Calculated properties

## MoSi2-type Ti2Pd (I4/mmm), -2.25% uniaxial strain along [100], other dimensions held
PET-OMAD-S (machine-learned potential) results
minimum optical phonon frequency ω_min at the Γ point (imaginary modes negative): 165.2 cm⁻¹